Calculated properties

We ran DFT (PBEsol) on AgGaSeTe (No. 8) (-2.4% [001] uniaxial strain) and found that its density of states within about 0.2 eV of the Fermi level is 0.429 states/eV per atom, its mean Fermi velocity is 6.826 10⁵ m/s, its energy relative to the unstrained cell is 1.715 meV/atom and its uniaxial stress, positive in tension is -0.829 GPa.

When Ir2Si (No. 194) is calculated with r2SCAN meta-GGA, the density of states within about 0.2 eV of the Fermi level is 0.463 states/eV per atom.

When CoPdCu (P-3m1) (+1.5% biaxial strain in the (0001) plane, other dimensions held) is calculated with DFT (PBEsol), the density of states within about 0.2 eV of the Fermi level is 0.972 states/eV per atom, the spin polarisation near the Fermi level is -64.09 %, the largest spin moment on one atom is 1.885 μB and the energy relative to the unstrained cell is 6.196 meV/atom.

When NbS4W (No. 187) ((0001) plane strained biaxially by +1%, remaining dimensions unchanged) is calculated with DFT-LDA, the density of states within about 0.2 eV of the Fermi level is 0.422 states/eV per atom, the energy relative to the unstrained cell is 2.904 meV/atom and the mean in-plane stress, positive in tension is 2.758 GPa.

We ran RPBE on Cd3Mg (No. 187) and found that its density of states within about 0.2 eV of the Fermi level is 0.368 states/eV per atom, its shear modulus (Hill average) is 10.80 GPa, its Young's modulus (Hill average) is 29.58 GPa, its elastic constant C11 is 47.69 GPa, its elastic constant C12 is 26.74 GPa and its elastic constant C13 is 33.67 GPa. Experiment gives Cd3Mg (P63/mmc) a shear modulus of 11 GPa (Voigt average from measured stiffnesses).

We ran DFT (PBEsol) on NW (No. 194) and found that its density of states within about 0.2 eV of the Fermi level is 0.325 states/eV per atom.

When IrMo2 (No. 225) is calculated with DFT (PBEsol), the density of states within about 0.2 eV of the Fermi level is 0.971 states/eV per atom and the mean Fermi velocity is 3.819 10⁵ m/s.

We ran DFT-LDA on CuInSn (No. 107) and found that its density of states within about 0.2 eV of the Fermi level is 0.456 states/eV per atom.